{"compound": "NaHS·H2O", "space_group": "C2/m", "method": "rev-vdW-DF2", "magnetic moment per atom [μB/atom]": 0.00}
{"compound": "GaTeI", "space_group": "P21/c", "method": "rev-vdW-DF2", "magnetic moment per atom [μB/atom]": 0.00}
{"compound": "Ba2SnP2F2", "space_group": "P-4m2, no. 115", "method": "BEEF-vdW", "magnetic moment per atom [μB/atom]": 0.00}
{"compound": "O3-NaScO2", "space_group": "R-3m, no. 166", "method": "r2SCAN+rVV10", "magnetic moment per atom [μB/atom]": 0.00}
{"compound": "KTlF2", "space_group": "Fm-3m", "method": "DFT-r2SCAN", "magnetic moment per atom [μB/atom]": 0.00}
{"compound": "Pb2GeS3", "space_group": "P2_1/m, no. 11", "method": "r2SCAN+rVV10", "magnetic moment per atom [μB/atom]": 0.00}
{"compound": "LiZnGe", "space_group": "P4/nmm, no. 129", "method": "DFT-PBEsol", "magnetic moment per atom [μB/atom]": 0.00}
{"compound": "Ba3NbSbAs2O", "space_group": "Pnma, no. 62", "method": "r2SCAN+rVV10", "magnetic moment per atom [μB/atom]": 0.00}
{"compound": "Rb6Ca5In4Cl20", "space_group": "P1, no. 1", "method": "r2SCAN+rVV10", "magnetic moment per atom [μB/atom]": 0.00}
{"compound": "MgHfN2", "space_group": "I4_1/amd, no. 141", "method": "DFT-r2SCAN", "magnetic moment per atom [μB/atom]": 0.00}
{"compound": "Rh3Ga2Pb", "space_group": "P6/mmm, no. 191", "method": "r2SCAN+rVV10", "magnetic moment per atom [μB/atom]": 0.00}
{"compound": "IrTeI", "space_group": "P21/m", "method": "r2SCAN+rVV10", "magnetic moment per atom [μB/atom]": 0.00}